Calculated properties

compound & space group & functional & remark & result \\
\hline
HfSiC$_{2}$ & R3m & PBEsol & doubtful: the cell is unstable against strain in DFT & elastic constant C11 295.0 GPa; elastic constant C12 97.24 GPa; elastic constant C13 99.35 GPa; elastic constant C33 373.8 GPa; elastic constant C44 -10.72 GPa \\
GeNbCSn & P3m1 & MACE-MPA-0 (machine-learned potential) & - & elastic constant C11 98.21 GPa; elastic constant C12 80.93 GPa; elastic constant C13 66.93 GPa; elastic constant C33 100.5 GPa; elastic constant C44 -12.70 GPa \\
body-centered cubic titanium & - & PBEsol & doubtful: the cell is unstable against strain in DFT & elastic constant C11 99.87 GPa; elastic constant C12 119.7 GPa; elastic constant C44 38.82 GPa \\
CdAl$_{2}$SnO$_{6}$ & P$\bar{6}$m2 & LDA & doubtful: the cell is unstable against strain in DFT & elastic constant C11 -161.6 GPa; elastic constant C12 651.0 GPa; elastic constant C13 77.07 GPa; elastic constant C33 154.0 GPa; elastic constant C44 24.51 GPa \\
ordered Ti$_{0.5}$Hf$_{0.5}$C & P6$_{3}$mc & PET-MAD-S 1.6 (machine-learned potential) & - & elastic constant C11 217.4 GPa; elastic constant C12 235.7 GPa; elastic constant C13 88.05 GPa; elastic constant C33 272.4 GPa; elastic constant C44 94.97 GPa \\
CuBS$_{2}$ & R3m & PET-OMat-S (machine-learned potential) & - & elastic constant C11 82.81 GPa; elastic constant C12 101.9 GPa; elastic constant C13 69.85 GPa; elastic constant C33 231.7 GPa; elastic constant C44 36.36 GPa \\
ordered InTe$_{0.5}$Se$_{0.5}$ & P4/mmm & MACE-MPA-0 (machine-learned potential) & - & elastic constant C11 52.70 GPa; elastic constant C12 35.30 GPa; elastic constant C13 27.23 GPa; elastic constant C33 47.50 GPa; elastic constant C44 -9.46 GPa \\
MgCrO4 & I41/amd & PBEsol & doubtful: the cell is unstable against strain in DFT & elastic constant C11 178.0 GPa; elastic constant C12 72.68 GPa; elastic constant C13 76.14 GPa; elastic constant C33 168.7 GPa; elastic constant C44 -70.02 GPa \\